HISS gives InS<sub>2</sub> (P-3m1, trigonal) a volume of 20.6 Å³ per atom.
mBJ predicts that CdCu<sub>4</sub>Si<sub>2</sub>S<sub>7</sub> (C2, monoclinic) has an electron effective mass of 0.31 electron masses.
DFT-HSE06 predicts that Pd<sub>2</sub>Se<sub>3</sub> (R-3m, rhombohedral) has a density of states within about 0.2 eV of the Fermi level of 0.435 states/eV per atom.
DFT-r2SCAN gives Na<sub>6</sub>Cs<sub>3</sub>SbAs<sub>2</sub>O<sub>12</sub> (I222, orthorhombic) (+4.5% shear strain between [010] and [001]) an energy relative to the unstrained cell of 1.726 meV/atom and a shear stress of 0.712 GPa.
DFT-PBEsol gives ordered Hf<sub>0.5</sub>Ti<sub>2.5</sub>C<sub>2</sub> (P3m1, trigonal) (at 16 GPa) a density of states within about 0.2 eV of the Fermi level of 0.303 states/eV per atom.
LAK predicts that AgIr<sub>5</sub> (P4/mmm, tetragonal) has a density of states within about 0.2 eV of the Fermi level of 0.844 states/eV per atom.
DFT-r2SCAN gives Pd2Cu2Ag3 (Cm) a lattice constant a of 8.893 Å, a lattice constant b of 3.836 Å, a lattice constant c of 6.226 Å, a density of 10.48 g/cm³, a mean distance to the nearest neighbour of 2.720 Å and a β of the conventional cell of 98.16 °.
TPSS gives Pt<sub>10</sub>Mn<sub>2</sub>AsP (I4/mmm, tetragonal) (spins alternating (101) planes) a magnetic moment of 0.00 μB per atom.
r2SCAN+rVV10 gives Pt<sub>14</sub>VNb (P-1, triclinic) a density of states within about 0.4 eV of the Fermi level of 0.857 states/eV per atom.
DFT-r2SCAN predicts that PbCaSeS (P4mm, tetragonal) has a hole mass (harmonic mean over directions) of 0.129 m_e, a shear modulus (Hill average) of 32.54 GPa, a Young's modulus (Hill average) of 81.52 GPa, an elastic constant C11 of 98.15 GPa and an elastic constant C12 of 48.02 GPa.
DFT-PBEsol predicts that Tl<sub>3</sub>Sc<sub>5</sub> (P4/mmm, tetragonal) has a density of 7.628 g/cm³, a mean distance to the nearest neighbour of 3.103 Å, a lattice constant a of 3.324 Å, a lattice constant c of 16.51 Å and a mean distance from the Tl site to its 12 nearest neighbours of 3.177 Å.
SevenNet-l3i5 (machine-learned potential) predicts that AlCo<sub>7</sub> (Fm-3m, cubic) (+1.6% biaxial strain in the (001) plane, other dimensions held) has an energy relative to the unstrained cell of 5.875 meV/atom and a mean in-plane stress, positive in tension of 5.196 GPa.
mBEEF gives Ga<sub>2</sub>InBSb<sub>4</sub> (R3m, rhombohedral) (remark: doubtful: it includes the strain energy of another functional's geometry) a formation energy of 0.10 eV per atom.
MACE-MPA-0 (machine-learned potential) gives Cd<sub>2</sub>Pb<sub>3</sub>S<sub>5</sub> (R-3m, rhombohedral) an elastic constant C44 of 26.08 GPa, a Poisson's ratio (Hill average) of 0.342, a longitudinal speed of sound in a polycrystal of 3.516 km/s, a transverse speed of sound in a polycrystal of 1.722 km/s and an elastic Debye temperature of 198.8 K.
r2SCAN+D3(BJ) gives C<sub>6</sub>H<sub>5</sub>IN<sub>2</sub> (P-1, triclinic) (remark: doubtful) an electron effective mass of 3.81 electron masses.
r2SCAN+rVV10 gives AlB5N5As (P-6m2) a formation energy of 1.29 eV per atom.